Calculated properties

PET-OMAD-S (machine-learned potential) gives Hg5CdTe6 [P31m, no. 157] a B0 of 38 GPa.
DFT (PBEsol) gives HgZnS2 [Cm] a B0 of 69 GPa.
DFT (PBEsol) predicts that AlRu3Ta2 [P4/mmm, no. 123] has a B0 of 255 GPa.
DFT (PBEsol) predicts that ZnCaSi2N4 [I-4, no. 82] has a B0 of 162 GPa.
DFT (PBEsol) gives Al4SrBaS8 [C222, no. 21] a B0 of 38 GPa.
MACE-MPA-0 (machine-learned potential) predicts that RhTi2Si2 [P4/mbm, no. 127] has a B0 of 154 GPa.
DFT (PBEsol) predicts that Pd2CuIn4 [R-3m] has a B0 of 88 GPa.
PET-OMat-S (machine-learned potential) gives AlPtNi [Pnma, no. 62] a B0 of 183 GPa.
r2SCAN meta-GGA gives Ca2Y4Au4ZnAgIn6 [Imm2] a B0 of 75 GPa.
PET-OMat-S (machine-learned potential) gives NiNbZrSi2 [C2/m, no. 12] a B0 of 172 GPa.
SevenNet-0 (machine-learned potential) gives Co3Si3Ge [Cm] a B0 of 155 GPa.
PET-OMat-S (machine-learned potential) predicts that Ni4Co3Fe [R3m, no. 160] has a B0 of 179 GPa.